According to DFT-r2SCAN, C15 ZrZn2 (space group Fd-3m) has an elastic shear modulus of 73 GPa and an E of 180 GPa.

According to DFT-r2SCAN, SrRh6B4 (space group P6/mmm, hexagonal) has a V/N of 14 Å³ per atom.